Simulation summary

- BaNbVO6 (space group P3): HSE06 theoretical band-gap energy 4.2 eV
- La2O2(CO3) (space group Ama2): r²SCAN m*_DOS (electrons) 2.5 mₑ, effective conduction band density of states (300 K) 9.8e+19 cm⁻³, energy separation between the two lowest conduction bands 0.00 eV, m_h* 2.6 mₑ, density of states effective mass of holes 4.5 mₑ, effective density of states at the valence band edge at 300 K 2.4e+20 cm⁻³
- Mn2TeSe2 (space group Immm): r²SCAN average net Bader charge per Mn atom 1.11 e, average net Bader charge per Te atom -0.59 e, average net Bader charge per Se atom -0.82 e
- K3TlCr2O8 (space group P-3m1): r²SCAN energy above the ground-state hull 44 meV per atom, crystal binding energy relative to isolated atoms 4.41 eV atom⁻¹, density 3.67 g/cm3, DFT+SOC formation energy -1.941 eV atom⁻¹
- Cs2Li2NiF6 (space group C2/m): r2SCAN+U average net Bader charge per Cs atom 0.90 e, average net Bader charge per Li atom 0.91 e, average net Bader charge per Ni atom 1.50 e, average net Bader charge per F atom -0.85 e
- Sc2AuSn (space group P21/m): r²SCAN formation energy from the elements -0.8 eV atom⁻¹
- Sc6CO2N2 (space group C2/m): r²SCAN theoretical band-gap energy 0.0 eV
- K3Hg2CdF9 (space group P-3m1): r²SCAN m*_DOS (electrons) 0.44 mₑ, effective conduction band density of states (300 K) 7.3e+18 cm⁻³, energy separation between the two lowest conduction bands 2.67 eV, m_h* 1.0 mₑ, density of states effective mass of holes 6.7 mₑ, effective density of states at the valence band edge at 300 K 4.3e+20 cm⁻³
- Ba2NiPdO5 (space group Cmc21): r2SCAN+U net spin moment 0.3 Bohr magnetons per atom
- Ba2Pd3AuSn4 (space group P-4m2): r²SCAN absorption cross section per particle volume (C_abs/V) for a small sphere immersed in water, 400 to 700 nm 33 μm²/μm³, absorption cross section per particle volume (C_abs/V) for a small sphere immersed in water, 700 to 1350 nm 5.6 μm²/μm³
- CrRhIr2 (space group Amm2): r²SCAN electronic density of states at the Fermi level N(E_F) 0.85 per eV per atom
- Mg3Ni2Ag (space group P4/mmm): r²SCAN imaginary part of the interband dielectric function at 3 eV 11, imaginary part of the interband dielectric function at 5 eV 3.5
- NbPd7 (space group I4/mmm): r²SCAN Drude plasma frequency 3.70 eV, Fermi velocity v_F (rms) 4.38 ×10⁵ m/s, bulk resistivity × electron mean free path 17.1 ×10⁻¹⁶ Ω m², min. plasma freq. 3.64 eV, largest principal value of ω_p 3.72 eV, ρ × λ (best axis) 16.9 ×10⁻¹⁶ Ω m²
- Y5Ru2Au (space group I4/mcm), Mössbauer signal from 99Ru nuclei: r²SCAN isomer shift at Ru nuclei with respect to a metallic Ru absorber 0.24 mm/s, Ru Mössbauer quadrupole coupling constant e²qQ -0.48 mm/s, principal EFG component V_zz at the Ru site -6.15 ×10²¹ V/m², electric field gradient asymmetry η at the ruthenium nucleus 0.23
- Li3Ga(BO3)2 (space group P-1): r²SCAN G 40.6 GPa, modulus of elasticity in tension 103 GPa, Poisson's coefficient ν 0.27, density 2.97 g/cm3, B 57.3 GPa, universal elastic anisotropy index 2.3
- spinel CdIn2S4: r²SCAN principal EFG component V_zz at the Cd site 0.00 ×10²¹ V/m², principal EFG component V_zz at the In site -1.72 ×10²¹ V/m², electric field gradient asymmetry η at the indium nucleus 0.00, In quadrupolar coupling constant C_Q (absolute value) 32.2 MHz, highest NQR transition frequency for In 5.36 MHz, principal EFG component V_zz at the S site 2.19 ×10²¹ V/m²
- Pd6Cu5P (space group Immm): r²SCAN real part of the relative permittivity at 633 nm -8.4, Im(ε) at 633 nm 18
- Y2Ir2Ga3 (space group C2/m): r²SCAN 450 nm reflectance 42 %, 550 nm reflectance 46 %, 633 nm reflectance 50 %, 650 nm reflectance 51 %
- KWCl6 (space group C2/c): r2SCAN+U+rVV10 shifted to the HSE06 gap theoretical onset–gap separation (E_onset − E_gap) 0.84 eV, absorption threshold for vertical transitions at α = 10 μm⁻¹ 2.51 eV, α_dir(589 nm) 0.16 per μm, ideal PCE at 0.5 μm absorber thickness (direct transitions only) 15.4 %
- Y5Co2Ir (space group I4/mcm): r²SCAN n(Y 4d) per atom summed over filled states 2.1, occupied Y 4d band center relative to the Fermi level -1.82 eV, n(Co 3d) per atom summed over filled states 7.9, occupied Co 3d band center relative to the Fermi level -1.84 eV, n(Ir 5d) per atom summed over filled states 8.1, occupied Ir 5d band center relative to the Fermi level -2.54 eV
- Cs2KNpF6 (space group R-3m): r2SCAN+U shortest Np–F distance 2.30 Å, shortest K–F distance 2.55 Å, shortest Cs–F distance 3.21 Å
- Ce2BiN (space group P4/nmm): r2SCAN+rVV10 D(E_F) with spin-orbit interaction 0.66 per eV per atom
- vulcanite CuTe (space group Pmmn): r2SCAN+rVV10 imaginary part of the interband dielectric function at 3 eV 5.2, imaginary part of the interband dielectric function at 5 eV 9.5
- CaLaIr4Ga4 (space group P4/mmm): r²SCAN electronic density of states at the Fermi level N(E_F) 0.53 per eV per atom